At the r2SCAN+rVV10 level, lutetium-doped wurtzite GaN (33.3% of cation sites) ((0001) film, εxx = εyy = 0%, single SQS cell (Ga₃₂Lu₁₆N₄₈), single ferroelectric domain) (remark: not checked against measurements) shows an elastic constant C11 of 261 GPa, an elastic constant C12 of 134 GPa, an elastic constant C13 of 122 GPa, an elastic constant C33 of 225 GPa and an elastic constant C44 of 70 GPa.